DFT results

Si(001)-2x1 with a chemisorbed Cl layer, band of the Si-Cl stretch of Cl bonded to Si (one mode per cell) at the reacting site before the step H(g) + Cl* → HCl(g) (at a surface Si atom), cell area 2.4 nm² by PBEsol => harmonic frequency 540 cm⁻¹
alpha-quartz SiO2 (P3221), C on Si's site next to C on Si's site, charge +1, C1 symmetry, local vibrational mode: the 2nd highest of 5 by RPBE at r2SCAN's lattice (remark: its lab check passed, but had no case like this) => harmonic vibrational frequency 1499 cm⁻¹
β-Si₃N₄(0001) with surface densities of 6.0 nm⁻² for NH₂ and 6.0 nm⁻² for NH, band of the antisymmetric N-H stretch of weakly hydrogen-bonded NH2 bonded to Si (2 modes per cell) at the reacting site before the step N-H* + SiMe3Cl → N-SiMe3* + HCl, cell area 1.5 nm² by PBEsol (remark: such values missed their lab check in r2SCAN+rVV10) => mean harmonic wavenumber weighted by IR intensity 3509 cm⁻¹